Computed values

We ran LDA on r²SCAN+rVV10 geometries on wurtzite ZnO with Ga replacing Zn at the 180° domain wall on (11-20) ((11-20) armchair IDB, defect in the +1 charge state, 116 Å² of wall per defect, wall constrained to stay flat while moving) (remark: not checked against measurements; uncorrected for its images' field, which can attract the wall) and found that its barrier to the wall stepping through the defect in the more favorable direction is 1.030 eV, its domain-wall step barrier through the defect, harder direction is 1.030 eV, its overall energy barrier for the domain wall to pass the defect, easier direction is 1.073 eV and its highest overall energy barrier for domain-wall motion past the defect in the harder direction is 1.074 eV. When the CO2 adsorption complex on Si0.5Ge0.5(100)-(2x1) at an chlorine coverage of one atom per dimer atom (molecularly adsorbed at 0.82 per nm²) is calculated with RPBE-D3//r²SCAN+rVV10 (remark: not checked against measurements; one random arrangement of the alloy), the adsorption energy (negative if bound) is -0.13 eV. We ran CCSD(T)//ωB97X-D3(BJ) on the symmetric cleavage of gas-phase H2O2 to give OH + OH (parent molecule: hydrogen peroxide) (remark: not checked against measurements) and found that its bond strength (BDE, 0 K) is 2.04 eV. We ran rev-vdW-DF2//r²SCAN+rVV10 on the reaction NH3(g) → NH2* + H* (dissociative adsorption) at the two atoms of the upper terrace's last dimer (bare Si and bare Si) on otherwise H-covered Si(001)-2×1 with rebonded SB steps (4.73 nm² cell) (remark: r2SCAN+rVV10 missed its lab check on barriers) and found that its barrier height referenced to the adsorbed state is 0.70 eV, its transition-state energy relative to the separated reactants is -0.45 eV and its reverse activation barrier E_a(rev) is 1.67 eV. When 5-atom Cu nucleus on a Pt(111) substrate (minimum-energy configuration found, non-reacted with the surface) is calculated with r²SCAN+rVV10 (remark: this method missed its lab check; the program warned about an electronic state), the cluster binding energy per atom vs. separated adatoms on the surface (positive = bound) is 0.23 eV, the detachment energy of one atom to an isolated adatom is 0.39 eV, the energy per atom above the bulk-metal reference is 0.18 eV, the binding energy per atom relative to free atoms (positive = bound) is 3.96 eV and the energy to split into supported clusters of 3 and 2 atoms is 0.60 eV. We ran rev-vdW-DF2//r²SCAN+rVV10 on the reaction MoO2Cl2 → MoO2Cl* + Cl* at a full inhibitor layer of (dimethylamino)trimethylsilane (bound by SiMe3(NMe2) + H* → SiC3H9* + C2H7N; 2.5 per nm²) on non-crystalline HfO2 with 6.7 surface OH groups per square nanometer (1.19 nm² supercell) (remark: not checked against measurements; one patch of a glass that a learned potential made) and found that its transition-state energy relative to the separated reactants is 0.40 eV, its surface reaction barrier starting from the adsorbed state is 1.23 eV and its shift of the transition-state energy by the inhibitor, inhibited less uninhibited surface, each at its best site is 1.74 eV. When an In atom (with a share of the trapped electrons; neighbours O at 2.16, 2.19 and 2.30 Å; nearest metal In at 2.90 Å; 3.25 Å from the defect) at an O vacancy holding one H (charge -1; as H on metal; the missing O was bonded to 2 In and 1 Ga; nearest metals Ga at 1.8 Å, In at 2.2 Å, Zn at 2.7 Å, Ga at 3.0 Å and In at 3.2 Å) in reduced-density amorphous InGaZnO4 (ρ = 4.75 g cm⁻³) is calculated with LAK ΔSCF on r²SCAN geometries (remark: not checked against measurements; a learned potential made the glass; it may ionize in a larger cell; metals trap two of the electrons, and in HSE06 such forms are almost never as stable as charge +1; without the cell's charged background, about 0.2 eV higher per unit of positive charge), the indium 3d core-level binding energy minus its mean value in the film without defects is -0.56 eV. When an O atom (bonded to 4 In; 2.84 Å from the defect) at interstitial H (charge +1; as a hydroxyl; nearest metals Zn at 2.6 Å, In at 2.7 Å, Zn at 2.8 Å, In at 2.9 Å and In at 3.2 Å) in indium zinc oxide (amorphous, 5 In per 1 Zn) is calculated with DFT (r2SCAN) (remark: such values missed their lab check; a learned potential made the glass), the oxygen-17 quadrupolar coupling C_Q is -2.22 MHz and the asymmetry parameter η of the electric field gradient tensor is 0.51. When the removal of one surface atom as GeBr2(g) on initially bare Ge(100), with buckled dimers (p(2×2)), after adsorbing 3.1 Br per nm² (1.28 nm² cell) is calculated with HSE06//r²SCAN+rVV10 (remark: not checked against measurements; an upper bound), the E_rem, lowest value among the sites found, any ligands sourced from the surface is 3.34 eV. When phosphorus incorporated on the aluminum sublattice in wurtzite AlN (charge +1, spin 1/2, about Cs symmetry, nucleus: Al with 4 N at 1.87 to 1.93 Å, 3.18 Å from the atom with the most spin) is calculated with r²SCAN on HSE06 geometries (remark: this charge is never the stable one), the ²⁷Al quadrupolar coupling constant is 4.15 MHz and the Voronoi atomic spin population ρ is 0.027 electrons. We ran rev-vdW-DF2 on a Cu adatom on bare GaN(10-10) (remark: the same calculation in r2SCAN+rVV10 missed its lab check on metal adatoms) and found that its adatom binding energy relative to the free atom (negative = bound) is -2.193 eV. When La–Y co-doped polar o-phase ZrO2 (Pca2_1) with La on 3.12% and Y on 3.12% of cation sites, compensated by vacancies on 1.56% of O sites (no applied stress, random alloy modelled by one Zr30LaYO63 SQS, single-domain, axis convention: 1 the longest axis, 3 parallel to P on the fluorite-referenced branch) is calculated with r²SCAN+rVV10 (remark: not checked against measurements), the 33 component of the piezoelectric stress tensor e is -1.72 C/m², the 31 component of the piezoelectric stress tensor e is -1.48 C/m², the 32 component of the piezoelectric stress tensor e is -2.01 C/m², the 15 component of the piezoelectric stress tensor e is -0.23 C/m² and the 24 component of the piezoelectric stress tensor e is 0.67 C/m².